transition-state theory on r2SCAN+rVV10 (no better than guessing on published processes) gives the initial uptake of tricarbonyl(trimethylenemethane)ruthenium after the inhibitor (dimethylamino)trimethylsilane (100 Pa; a layer with a one-molecule gap in each cell wherever it stays) on bare TiN(100) vs. a-SiO2, σ(OH) = 4.1 nm⁻² (precursor gas at 10 Pa) (remark: this method missed its lab check on sticking probabilities; first steps on ideal surfaces, not a film's selectivity; one patch of a glass that a learned potential made; the limits are for a further step that takes 1 s or no time; the reference surface relaxed to a lower form; the slab has a lower form; this approach missed its lab check on selectivity; uptake on SiO2 is rough) a lower limit of log10 of the uptake rate on TiN(100) over that on SiO2 at 250 °C of 12.1 and an upper limit of the common logarithm of the ratio of the uptake rate on the (100) surface of TiN to that on SiO2 at 250 °C of 17.4.